optB88-vdW//r2SCAN+rVV10 run on chlorinated monoclinic HfO2(-111), with 2.3 terminal Cl and 6.9 bridging Cl per nm², aniline adsorbed, 1.31 nm² cell (remark: not checked against measurements; includes the strain of a crowded layer) finished: molecular ΔE_ads (negative for binding) = -0.76 eV
r2SCAN+rVV10 run on NH/TiN(111) (1 ML, adsorbed at the next-layer N sites), tricarbonyl(trimethylenemethane)ruthenium adsorbed, 0.93 nm² cell (remark: not checked against measurements) finished: molecular ΔE_ads (negative for binding) = -0.51 eV